SrMgHfPt2 (I-4m2, #119); HSE12s; frequency of the lowest Γ-point optical mode (negative values denote imaginary frequencies): 93.32 1/cm
V4MoAl (P4/mmm), at 6 GPa; r²SCAN; mean atomic volume: 13.5 Å^3/atom